Simulation summary

Formula	Space group	lab value	Method	Result
HfLiF<sub>5</sub>	#15	-	DFT (r2SCAN)	mean Bader basin volume (Li) 3.1 Å³; mean Bader basin volume (Hf) 9.8 Å³; mean Bader basin volume (F) 17.9 Å³
InZnNbTi	#47	-	DFT (r2SCAN)	field gradient Vzz (Ti) 3.53 ×10²¹ V/m²; field gradient's asymmetry (Ti) 0.13; quadrupole coupling size (Ti) 21.1 MHz; highest NQR line (Ti) 4.51 MHz; field gradient Vzz (Nb) 3.75 ×10²¹ V/m²; field gradient's asymmetry (Nb) 0.55
Mg<sub>4</sub>YLa<sub>5</sub>	#123	-	DFT (r2SCAN)	mean Bader basin volume (La) 33.8 Å³; mean Bader basin volume (Y) 37.1 Å³; mean Bader basin volume (Mg) 29.9 Å³
Sc4TiRh5	P4/mmm	-	DFT (r2SCAN)	bulk modulus 155 GPa
Pd<sub>3</sub>Cs<sub>2</sub>Se<sub>4</sub>	#69	-	r2SCAN+rVV10	field gradient Vzz (Cs) -5.90 ×10²¹ V/m²; field gradient's asymmetry (Cs) 0.59; quadrupole coupling size (Cs) 0.489 MHz; highest NQR line (Cs) 0.101 MHz; field gradient Vzz (Se) -1.18 ×10²¹ V/m²; field gradient's asymmetry (Se) 0.91
CsNpI6	R-3m	-	r2SCAN+U	band centre from the Fermi level (filled shells, I 5p) -1.31 eV
RuTi<sub>4</sub>Hf	#12	-	DFT (r2SCAN)	elastic constant (C11) 252 GPa; elastic constant (C12) 95.0 GPa; elastic constant (C13) 81.5 GPa; elastic constant (C22) 227 GPa; elastic constant (C23) 91.9 GPa; elastic constant (C33) 234 GPa
CuAg<sub>3</sub>Cl<sub>8</sub>	#12	-	hybrid DFT (HSE06)	theoretical band gap 1.49 eV
K<sub>2</sub>Mg(SeO<sub>4</sub>)<sub>2</sub>·6H<sub>2</sub>O	#14	size of the birefringence 0.017 (monoclinic Tutton's salt, single crystal, at 589 nm)	r2SCAN shifted to the HSE06 gap	refractive index at long wavelengths 1.53; electronic permittivity 2.35; refractive index at 589 nm 1.54; birefringence at long wavelengths 0.010; birefringence at 589 nm 0.010; Abbe number 63
SnInAu<sub>2</sub>	#6	-	DFT (r2SCAN)	interband ε2 (0.5 eV) 88; interband ε2 (0.75 eV) 73; interband ε2 (1 eV) 58; interband ε2 (1.25 eV) 45; interband ε2 (1.5 eV) 38; interband ε2 (2 eV) 17
RaAcAgS₃	No. 12	-	r2SCAN+rVV10 shifted to the HSE06 gap	refractive index at long wavelengths 2.34; electronic permittivity 5.46; refractive index at 589 nm 2.50; birefringence at long wavelengths 0.040; birefringence at 589 nm 0.101; onset of direct absorption at 1 per μm 2.37 eV
Hf<sub>2</sub>Sc<sub>13</sub>	#2	-	DFT (r2SCAN)	magnetic moment 0.00 μB per atom
Sc4P3Se	Cmmm	-	DFT (r2SCAN)	elastic constant (C11) 189 GPa; elastic constant (C12) 36.7 GPa; elastic constant (C13) 73.7 GPa; elastic constant (C22) 229 GPa; elastic constant (C23) 36.8 GPa; elastic constant (C33) 190 GPa
Cu<sub>6</sub>Y<sub>2</sub>La	#191	-	DFT (r2SCAN)	electrons per atom (filled shells, La 5d) 2.5; band centre from the Fermi level (filled shells, La 5d) -2.42 eV; electrons per atom (filled shells, La 4f) 0.2; band centre from the Fermi level (filled shells, La 4f) -1.93 eV; electrons per atom (filled shells, Y 4d) 2.2; band centre from the Fermi level (filled shells, Y 4d) -2.30 eV
AlZn<sub>3</sub>Nb<sub>2</sub>	#166	-	DFT (r2SCAN)	states at the Fermi level 0.50 per eV per atom
Ga<sub>3</sub>IrRu<sub>2</sub>Zr<sub>3</sub>	#189	-	DFT (r2SCAN)	elastic constant (C11) 255 GPa; elastic constant (C12) 134 GPa; elastic constant (C13) 146 GPa; elastic constant (C33) 186 GPa; elastic constant (C44) 74.9 GPa